{"compound": "dissociation of adsorbed Al(CH₃)₂Cl into adsorbed Al(CH₃)Cl and CH₃ on the Al/Ir-terminated IrAl(110) surface already bearing 7.8 CH₃ per nm²", "system": "A = 1.02 nm²", "method": "RPBE//rev-vdW-DF2", "remark": "the barrier may be too high, as the path starts above the reactants' lowest state; a structure isn't fully relaxed; the reactant is unbound in this method, so this means little", "activation energy from the adsorbed reactant [eV]": 3.24}
{"compound": "Pd_3 on clean C54 TiSi₂(001)", "system": "lowest-energy isomer located, incl. any surface reaction", "method": "GGA-PBEsol", "remark": "the same calculation in r2SCAN+rVV10 missed its lab check; may include a change of the surface itself; it reacts with the surface, and a lower structure may well be missing; the thin slab distorts; the surface is metastable, as it has a lower form", "energy gain per atom on clustering of isolated adatoms (positive if clustering is favorable) [eV]": -0.21, "per-atom energy with the bulk metal as zero [eV]": -0.79, "E_b/n relative to isolated gas-phase atoms (positive = bound) [eV]": 5.23}